Simulation summary

formula	case	method	remark	Arrhenius activation energy of molecular desorption at 250 °C [eV]	decadic logarithm of the molecular desorption rate constant in s⁻¹ at 150 °C	decadic logarithm of the molecular desorption rate constant in s⁻¹ at 250 °C	decadic logarithm of the molecular desorption rate constant in s⁻¹ at 350 °C
amorphous HfO2 with 6.7 F per nm²	tricarbonyl(trimethylenemethane)ruthenium adsorbed on a full inhibitor layer of butanethiol (bound by BuSH + F* → C4H9S* + HF; 4.2 per nm²), 1.19 nm² cell	transition-state theory on ωB97M-V//r2SCAN+rVV10	not checked against measurements; one patch of a glass that a learned potential made; the slab has a lower form; with estimated vibrations	0.65	9.8	11.3	12.3